Computed values

An O atom (bonded to 2 In, 1 Ga and 1 Zn; 3.76 Å from the defect) at interstitial H (charge +1; as a hydroxyl; nearest metals Zn at 2.3 Å, Zn at 2.3 Å, Zn at 2.6 Å, Zn at 2.6 Å and In at 2.8 Å) in a-InGaZnO₄ was studied in DFT-r2SCAN (remark: not checked against measurements; a learned potential made the glass; without the cell's charged background, about 0.2 eV higher per unit of positive charge; with the core hole its sign may differ), where its initial-state O 1s core-level shift (CLS) from the mean O binding energy in the defect-free film equals -0.12 eV and its initial-state O 1s core-level binding energy shift relative to the same atom in the defect-free structure equals -0.03 eV. The reaction O-H* + Ru(EtCp)2 → O-Ru(EtCp)* + EtCpH (Ru(EtCp)2 = bis(ethylcyclopentadienyl)ruthenium) at a full inhibitor layer of butanoic acid (bound by nPrCOOH + OH* → C4H7O2* + H2O; 3.4 per nm²) on amorphous SiO2 with 4.1 OH per nm² (1.45 nm² cell) was studied in rev-vdW-DF2//r2SCAN+rVV10 (remark: not checked against measurements; one patch of a glass that a learned potential made; the slab has a lower form), where its reaction energy before product desorption, relative to the separated reactants equals 1.96 eV and its reaction energy from the separated reactants to the separated products equals 2.32 eV. antipolar orthorhombic (Pbca) HfO2 (clamped to the polar phase's (101) plane at +1% biaxial strain, in its own lowest orientation) was studied in HSE06 on r2SCAN+rVV10 geometries (remark: not checked against measurements), where its computed bandgap energy equals 6.00 eV. N₂O adsorbed on the Ru(0001)(2×2)-O surface with O in hcp hollows at 1/4 ML (coverage 0.99 per nm², intact) was studied in r2SCAN+rVV10 (remark: at best metastable, as a reacted form is lower in r2SCAN+rVV10), where its shortest N_ads–Ru_surf bond distance equals 2.04 Å, its largest Δr(N–N) upon adsorption equals 0.003 Å and its largest N-O bond length change upon adsorption equals -0.001 Å.